Formula, Case, Method, Change in the cation's energy on relaxing from the neutral's geometry [eV]
gaseous SnMe3(NHMe), name: trimethyl(methylamido)tin, ωB97M-V//ωB97X-D3(BJ), -0.67
gaseous GeH3(NHMe), name: (methylamino)germane, ωB97M-V//ωB97X-D3(BJ), -0.65